Calculated properties

Cu4ZrSe4 (I-42m); r2SCAN meta-GGA; elastic constant C11 104 GPa; elastic constant C12 43.2 GPa; elastic constant C13 51.7 GPa; elastic constant C33 101 GPa; elastic constant C44 31.9 GPa; elastic constant C66 40.2 GPa